{"formula": "NiSi(010) (clean surface, Pnma indexing, b = shortest axis)", "case": "C atom (bonded to 3 H and Ga; one of 2 alike) of intact adsorbed GaMe3, coverage 0.89 per nm²", "xc": "RPBE ΔSCF on r2SCAN+rVV10 geometries", "remark": "its lab check passed, but had no case like this; the thin slab distorts; the surface is metastable, as it has a lower form; at best metastable, as a reacted form is lower", "C 1s binding energy (referenced to the Fermi level, calibrated to one measured line) [eV]": 283.22}
{"formula": "gas-phase reaction Al(OH) → Al + OH", "xc": "a collision-limit estimate on r2SCAN-D4//PBE0-D3(BJ)", "remark": "not checked against measurements", "upper bound on log10(k∞/s⁻¹) at 200 °C": -42.7, "upper bound on log10(k∞/s⁻¹) at 300 °C": -32.5, "upper bound on log10(k∞/s⁻¹) at 400 °C": -25.2}